First-principles data

an O vacancy with added H near the interface of amorphous Al2O3 on bixbyite In2O3(001), 0.0 Å into the amorphous Al2O3 from interface 2 / TASK (remark: one site in one model; shallow levels aren't counted; the passivant doesn't stay bonded at the defect; includes a wider rearrangement of the stack; its depth differs with its charge) / q_stable (EF = E_VBM of bixbyite In2O3): 3 e / most stable charge state for EF at the bixbyite In2O3 CBM: 1 e
amorphous Si3N4 with F and NH surface densities of 4.3 and 4.3 nm⁻², respectively, etch step (*N)2(*NH)SiF + HF(g) → (*N)2SiF2···*NH2 (HF adding across the Si-N back bond (to *NH)), Si with F at 1.59 Å and N at 1.69, 1.80 and 1.84 Å in the initial state, 1.16 nm² per cell / RPBE//r2SCAN+rVV10 (remark: not checked against measurements; one patch of a glass that a learned potential made; one site of one small amorphous model; the surface is metastable, as it has a lower form) / adsorption energy E_ads before reaction (negative = exothermic): -0.25 eV
hydroxylated (0001) surface of hexagonal La2O3 with 10.0 OH groups per square nanometer, band of the Si-O stretch of O bonded to three La and Si (mixed with the symmetric La-O stretch of O bonded to three La and Si; one mode per cell) at the reacting site after the step O-H* + SiMe3(NMe2) → O-SiMe3* + HNMe2, slab model with a cell area of 1.2 nm² / GGA-PBEsol (remark: not checked against measurements; one of several forms of this termination; the product may have lower forms) / integrated IR absorption intensity per cell, polarised along the surface normal: 170 km/mol
HfO2 [Pca21], C on O's site, charge +2, at a 4-fold site of O, C1 symmetry, local vibrational mode: the 2nd highest of 2, an asymmetric O-C-Hf stretch / RPBE at r2SCAN's lattice (remark: its lab check passed, but had no case like this; may lie within the host's longitudinal optical band) / ω_harm: 815 cm^-1
Cl elimination from adsorbed SiH3Cl to adsorbed SiH3 on Si-terminated CoSi2(111) carrying 3.4 EtCp/nm², periodic surface cell of 1.49 square nanometres / harmonic transition-state theory on r2SCAN+rVV10//rev-vdW-DF2 (remark: the same calculation in rev-vdW-DF2 missed its lab check on clean surfaces' barriers; the layer rearranges into a lower form than its reference; the surface itself rearranges; the layer has a lower arrangement that the search missed; no saddle, and the path may rise further) / log10 of the backward rate constant in site⁻¹ s⁻¹ at 300 °C and unit coverages: -5.6
HfSiO4 [I41/amd], N on O's site next to interstitial H, charge +2, atom: O with 1 N at 1.51 Å, 1 Si at 1.75 Å and 2 Hf at 2.42 to 2.43 Å, 1.5 Å from the defect / HSE06 ΔSCF on r2SCAN geometries (remark: such values missed their lab check) / O 1s binding energy shift with respect to the pristine bulk: 3.49 eV
bare TiN(100) surface, Co atom (in C11H10Co2O5; bonded to 5 C and Co, and to Ti of the surface) of the adsorbed product of the step CCTBA → CO* + C11H10Co2O5* (CCTBA dissociates at its Co-C bond), surface coverage 0.86 nm⁻² / r2SCAN on r2SCAN+rVV10 geometries (remark: the product may have lower forms) / Co Bader charge (ground state): 0.45 e / final-state Bader charge of Co, including the core-hole charge: 0.33 e / increase in the adsorbate's Bader electron population with the core hole (an overestimate of the charge transfer): 0.66
α-cristobalite SiO2(101) surface with 4.9 single silanol groups per nm², band of the symmetric Si-C stretch of CH3 bonded to Si (mixed with the symmetric Si-O stretch of O bonded to two Si; one mode per cell) at the reacting site before the step O-SiMe3* + SiH2(NEt2)2 → O-SiH2(NEt2)* + SiMe3(NEt2) (earlier: SiMe3(NMe2) binds at O-H and loses NMe2 as HNMe2), slab model with a cell area of 1.6 nm² / r2SCAN+rVV10 (remark: not checked against measurements; less sure, as it couples to atoms that were held) / integrated IR absorption intensity per cell, polarised along the surface normal: 6.4 km/mol
GaN [P63mc], recoiling N atom, wurtzite structure, bonded to 4 Ga, 192-atom cell at 0 K, kicked along [0.45 -1 0.55 0.56], 32° from pointing at a bonded neighbour, on a line that passes 1.0 Å from the Ga atom 1.6 Å ahead / r2SCAN molecular dynamics / max. KE of any other atom (E_PKA = 11.9 eV): 1.7 eV / max. KE of any other atom (E_PKA = 14.3 eV): 2.0 eV / max. KE of any other atom (E_PKA = 15.7 eV): 2.1 eV / max. KE of any other atom (E_PKA = 17.2 eV): 2.3 eV
a regular Si-O bond near the interface of SiO2 on the polar faces of 4H-SiC (model 3), 0.2 Å into the amorphous SiO2 from interface 1, the Si face, (0001), of 4H-SiC against SiO2, total charge 0, reaction: Si-O + H2O → Si-OH + H-O / HISS (remark: one path at one site in one model; an end point may not be fully relaxed; not checked against measurements) / reaction energy ΔEr (EFS − EIS): -0.23 eV
Ge dangling bond (backed by three Si) with N in place of the Ge near the interface of SiO2 on relaxed Si0.75Ge0.25(001), depth in Si0.75Ge0.25 = 0.6 Å, relative to interface 2 / r²SCAN (remark: one site in one model; one charge is only metastable; the same calculation in HSE06 missed its lab check) / defect transition level (0/-1) above EV of Si0.75Ge0.25: 1.21 eV / defect transition level (0/-2) above EV of Si0.75Ge0.25: 1.07 eV / defect transition level (-1/-2) above EV of Si0.75Ge0.25: 0.93 eV
an As vacancy near the interface of HfO2 on GaAs(110), 7.1 Å into the GaAs from interface 1, the upper (110) face of GaAs against HfO2, at a site bonded to 4 Ga / HSE (remark: one site in one model; one charge is only metastable; the defect moves or rebonds away from this site; this method missed its lab check; includes rebonding) / vertical transition level relative to the valence band maximum of GaAs, q = -1 → -2: 1.61 eV / energy gained by relaxing the defect in charge state -2 from the geometry of charge state -1: 0.30 eV / vertical transition level relative to the valence band maximum of GaAs, q = -2 → -1: 0.49 eV / energy gained by relaxing the defect in charge state -1 from the geometry of charge state -2: 0.83 eV / mass-weighted structural difference between the equilibrium geometries in charge states -1 and -2: 18.5 amu^½ Å
zinc- and germanium-codoped wurtzite AlN, with 4.17% and 4.17% of cation sites occupied, respectively, unstressed, one Al44Zn2Ge2N48 SQS, +P to −P along the lowest unconstrained path located, 48 f.u. switched / r²SCAN (remark: not checked against measurements) / transition-state energy for polarization switching, relative to the initial polar state: 90.3 meV per formula unit
single rhodium solute atom on a substitutional site 3.8 Å below the (100) surface of iridium / rev-vdW-DF2 (remark: the real surface reconstructs, unlike this one) / height of Rh relative to the top atomic plane of the clean surface: -3.77 Å / Rh displacement from the ideal lattice site: 0.00 Å / nearest Rh–Ir separation: 2.73 Å / net charge on rhodium (Bader partitioning): 0.09 e / maximum relaxation distance of any host atom: 0.01 Å
C_O with added H near the a-Al2O3/a-InGaZnO4 interface, 2.8 angstroms inside the InGaZnO4 (amorphous) from interface 1 / HSE (remark: one site in one model; its depth differs with its charge; this method missed its lab check) / isotropic Ga-69 hyperfine coupling constant of the atom with the largest spin density, charge state +4: 1811.3 MHz
hydroxylated anatase TiO2(001) with 4.7 μ1-OH per nm², etch step *Ti + *OH + HCl(g) → *Ti-Cl + H2O(g) (HCl turning OH into H2O), in-plane supercell area: 1.28 nm2 / ωB97M-V//r2SCAN+rVV10 (remark: not checked against measurements) / reaction barrier with respect to the adsorbed reactant: 0.46 eV / ETS relative to the separated reactants: 0.08 eV / energy barrier of the back reaction from the adsorbed products: 0.56 eV
a-InGaZnO4 (cooling rate 3 K/ps), In atom (bonded to 6 O; to 5 O without the defect; 3.89 Å from the defect) at an O vacancy with one H 2.2 Å away (charge -1; as H on metal; the missing O was bonded to 1 In, 1 Ga and 2 Zn; the metals nearest to the vacant site are Ga at 1.7 Å, Zn at 1.8 Å, Zn at 2.3 Å, In at 2.4 Å and Zn at 2.9 Å) / LAK on r2SCAN geometries (remark: such values missed their lab check, which had only other elements; a learned potential made the glass; metals trap two of the electrons, and in HSE06 such forms are almost never as stable as charge +1) / ¹¹⁵In NMR quadrupolar coupling parameter C_Q: 316 MHz
bromine transfer from adsorbed SiBr2I2 to the Si-terminated HfSi(210) surface (b < c < a setting) to form adsorbed SiBrI2 / harmonic transition-state theory on RPBE//rev-vdW-DF2 (remark: an adsorbate has partly split; it probably has a faster way to split) / log10(k1/s⁻¹), forward step, T = 200 °C: 10.0 / log10(k1/s⁻¹), forward step, T = 300 °C: 10.4 / log10(k1/s⁻¹), forward step, T = 400 °C: 10.7
a Ga vacancy near the interface of Al2O3 on As-terminated In0.5Ga0.5As(001), 5.4 Å into the In0.5Ga0.5As from interface 1, the upper As-terminated (001) face of In0.5Ga0.5As against Al2O3 / HISS (remark: one site in one model; the defect moves or rebonds away from this site; the same calculation in HSE06 missed its lab check) / defect transition level (+3/+1) above EV of In0.5Ga0.5As: 0.06 eV / defect transition level (+1/-3) above EV of In0.5Ga0.5As: 0.76 eV
rhombohedral TiBaO3, Pt substitutional on Ba (Pt(Ba)), growth conditions chosen to minimise the dopant's formation energy, chemical potentials of 0 eV (Pt) and -5.79 eV (Ba) referenced to the elements / r2SCAN with HSE06 band edges (remark: not converged with the cell's size; not checked against measurements) / formation energy (charge +3, Fermi level at VBM): -1.35 eV
amorphous In-Ga-O with In:Ga = 2:1, O atom (bonded to 3 In; to 3 In and 1 Ga without the defect; 3.46 Å from the defect) at interstitial H (charge +1; as a hydroxyl; nearest metals In at 2.5 Å, In at 2.6 Å, In at 2.7 Å, In at 2.7 Å and Ga at 3.2 Å) / LAK on r2SCAN geometries (remark: such values missed their lab check; a learned potential made the glass) / electric quadrupole coupling constant C_Q of the O-17 nucleus: 3.26 MHz
ZrN [Fm-3m, No. 225], [110] tensile deformation with full transverse and shear relaxation / r²SCAN (remark: past the first instability in r2SCAN) / true stress at 37.5% tensile strain: 45.8 GPa / true stress at 40% tensile strain: 45.6 GPa / true stress at 42.5% tensile strain: 45.0 GPa / true stress at 45% tensile strain: 44.1 GPa
amorphous In-Ga-Zn-O (In:Ga:Zn = 2:1:3), O atom (bonded to 1 In and 4 Zn; 3.89 Å from the defect) at an O vacancy (charge 0; the missing O was bonded to 2 In and 2 Zn; nearest metals Zn at 1.4 Å, In at 1.8 Å, Zn at 1.9 Å, In at 2.5 Å and In at 3.5 Å) / HSE06 on r2SCAN geometries (remark: such values missed their lab check; a learned potential made the glass) / electric quadrupole coupling constant C_Q of the O-17 nucleus: 1.79 MHz
SiHOC(CH3)(CHC(CH3)(O))(ads) → SiOC(CH3)(CHC(CH3)(O))(ads) + H(ads) on Ru(10-11) / harmonic transition-state theory on r2SCAN+rVV10//rev-vdW-DF2 (remark: the same calculation in rev-vdW-DF2 missed its lab check on barriers; the saddle is mainly another motion than the bond's breaking) / log10(k1/s⁻¹), forward step, T = 200 °C: 12.2 / log10(k1/s⁻¹), forward step, T = 300 °C: 12.3 / log10(k1/s⁻¹), forward step, T = 400 °C: 12.4 / log10 of the backward rate constant in site⁻¹ s⁻¹ at 300 °C and unit coverages: 5.8
ScAl [Pm-3m], free-standing 0.51 nm thick (100) film, 3 atomic layers, both faces Al-terminated, 300 K, current along [010] / PBEsol on rescaled r2SCAN geometries (remark: not checked against measurements) / ballistic electrical conductance per unit width with a rigid -0.2 eV shift of the Fermi level: 5.78 G₀/nm / ballistic electrical conductance per unit width with a rigid -0.1 eV shift of the Fermi level: 5.13 G₀/nm / ballistic electrical conductance per unit width with a rigid +0.1 eV shift of the Fermi level: 3.64 G₀/nm / ballistic electrical conductance per unit width with a rigid +0.2 eV shift of the Fermi level: 3.25 G₀/nm
amorphous In-Zn-O with In:Zn = 2:1, O atom (bonded to 3 In; 2.11 Å from the defect) at interstitial H (charge -1; as a hydroxyl; nearest metals Zn at 2.4 Å, Zn at 2.7 Å, Zn at 2.7 Å, In at 2.8 Å and In at 2.9 Å) / r²SCAN (remark: not checked against measurements; a learned potential made the glass; it may ionize in a larger cell; metals trap two of the electrons, and in HSE06 such forms are almost never as stable as charge +1; includes a lasting rearrangement of the glass; without the cell's charged background, about 0.2 eV higher per unit of positive charge; with the core hole its sign may differ) / initial-state O 1s core-level shift (CLS) from the mean O binding energy in the defect-free film: -0.36 eV / initial-state oxygen 1s core-electron binding energy minus that of the same atom without the defect: 0.10 eV
reaction CoCp(CO)2* → Co(cyclo[CCHCHCHCH])(CO)2* + H* on Co/Si-terminated CoSi(100) precovered with 1.9 (Cp) per nm², periodic surface cell of 1.56 square nanometres / r2SCAN+rVV10//rev-vdW-DF2 (remark: the same calculation in rev-vdW-DF2 missed its lab check on clean surfaces' barriers; the slab's lower magnetic state isn't used) / Ea,app (from the gas-phase reactant): -1.99 eV / change in transition-state energy from the clean surface, with both energies relative to the gas: 0.43 eV
gas-phase ligand exchange between AlF3 and SiH(CH3)3 to form AlHF2 and SiF(CH3)3 / ωB97M-V//ωB97X-D3(BJ) (remark: not checked against measurements; the saddle lies below the separated products) / activation enthalpy ΔH‡ at 298 K for the singlet pathway from isolated reactants: 6.0 kJ mol⁻¹
periclase (MgO), pair made of a B substitutional on Mg and a F substitutional on O (B(Mg)–F(O)), charge +1, spin 1/2, about Cs symmetry, nucleus: O with 6 Mg at 2.10 to 2.12 Å, 3.0 Å from the atom with the most spin / r2SCAN on HSE06 geometries / eQV_zz/h at the ¹⁷O nucleus: 0.41 MHz / N↑ − N↓ in the atom's Voronoi cell: 0.002 electrons
crystalline BAs (F-43m) containing 6.25 Ge_As impurities per hundred As sites (2.3×10²¹ cm⁻³), without spin-orbit coupling, periodic arrangement of neutral dopant atoms, undoped bulk r2SCAN cell dimensions / TASK on r2SCAN geometries (remark: the same calculation in HSE06 missed its lab check) / optical mass m_opt of the pristine host in the rigid-band approximation (RBA) at equivalent hole doping: 0.342 m_0 / bare plasma energy for the same number of holes in the rigid bands of the undoped host: 3.03 eV
antipolar Pbca phase of HfO2 with uncompensated oxygen vacancies at 3.12% of the oxygen sites, pseudomorphic to the polar phase's (001) plane biaxially strained by -2%, adopting its own minimum-energy orientation, Hf32O62 cell / HSE06 on r2SCAN+rVV10 geometries (remark: not checked against measurements) / energy difference from the polar Pca2_1 film, E − E_film(Pca2_1): -52.3 meV per formula unit
MFM capacitor at V = 0 (film: Pca21 Hf0.5Zr0.5O2 (001), both electrodes: W (110)), 8 cation planes, ordered alloy, bcc W strained to fit the film, single-domain abrupt model, P vs cubic fluorite, P↑ (bottom to top), one added H atom between cation planes 5 and 6 from the bottom, one per 79 Å², zero net charge, planes counted from the interface that P points away from / r2SCAN+rVV10 (remark: not checked against measurements) / electronic density of states D(EF) in cation layer 7: 0.0081 per eV per cation / electronic density of states D(EF) in cation layer 8: 0.22 per eV per cation